[r²SCAN+rVV10] bare Ru(0001), band of the rock of CH3 bonded to three Ru (the lower in wavenumber of 2 such; one mode per cell) at the reacting site before the step Me* + H* → CH4 (earlier: CH4 dissociates at a bond to H), 1.0 nm² cell: contribution of the assigned motion to the band = 76 %
[DFT (r2SCAN)] amorphous mixed oxide of indium, gallium and zinc in the atomic proportions 2:1:2, O atom (bonded to 2 Ga and 1 Zn; 3.78 Å from the defect) at interstitial H (charge -1; as a hydroxyl; nearest metals Zn at 2.4 Å, Ga at 2.5 Å, Ga at 2.6 Å, In at 2.8 Å and Ga at 2.8 Å) (remark: such values missed their lab check; a learned potential made the glass; the structure isn't a minimum in HSE06; it may ionize in a larger cell; metals trap two of the electrons, and in HSE06 such forms are almost never as stable as charge +1; includes a lasting rearrangement of the glass): ¹⁷O quadrupole coupling constant (C_Q) = 5.01 MHz, EFG tensor asymmetry = 0.88
[harmonic transition-state theory on r²SCAN+rVV10//rev-vdW-DF2] WO2(C2H4)Cl* → WO2Cl* + C2H4* on W(110) (remark: the same calculation in rev-vdW-DF2 missed its lab check on barriers): log10 of the forward rate coefficient in s⁻¹ at 200 °C = 3.4, log10 of the forward rate coefficient in s⁻¹ at 300 °C = 5.1, log10 of the forward rate coefficient in s⁻¹ at 400 °C = 6.3, log10 of the reverse rate constant in s⁻¹ at 300 °C, per site at unit coverages = 1.6
[HISS] an O vacancy near the interface of amorphous HfO2 on amorphous InGaZn4O7, 6.7 Å into the amorphous InGaZn4O7 from interface 1, total charge +1, reaction: H in the O vacancy → the vacancy + H on a nearby anion (remark: one path at one site in one model; the products have a lower arrangement; not checked against measurements): energy of the transition state relative to the final state = 0.62 eV, ΔE = E_final − E_initial = 0.64 eV
[r²SCAN with HSE06 band edges] cubic diamond (carbon), N_i center (remark: a lower state may be missing; such peaks were too low in GaN): free-to-bound emission peak (radiative hole capture, initial q = -1) = 3.99 eV
[LAK on r²SCAN geometries] amorphous mixed oxide of indium, gallium and zinc in the atomic proportions 3:1:2, O atom (bonded to 2 In and 2 Zn at 1.97 to 2.21 Å), no defects, quench #4 (remark: such values missed their lab check; a learned potential made the glass): ¹⁷O quadrupole coupling constant (C_Q) = -1.85 MHz
[LAK] L12 lanthanum tristannide (Pm-3m) (remark: not checked against measurements; the lattice has imaginary phonons at 295 K in one or more functionals): spin-summed Fermi surface area = 32.5 Å⁻², mean Fermi velocity v_F = 10.5 ×10⁵ m/s, density of states at the Fermi level = 0.604 states/(eV atom)
[ωB97X-D3(BJ)] gaseous Cu(acac)(CNMe)⁺, doublet, cation of: (acetylacetonato)(methyl isocyanide)copper: stockholder (Hirshfeld) charge on Cu = 0.69 e, net charge on the acac moiety from Hirshfeld population analysis = -0.02 e, Hirshfeld charge on the methyl isocyanide ligand = 0.32 e, spin population (Hirshfeld) of the copper atom = 0.62, Hirshfeld spin population on the acetylacetonato ligand = 0.36, Hirshfeld spin population on the methyl isocyanide ligand = 0.02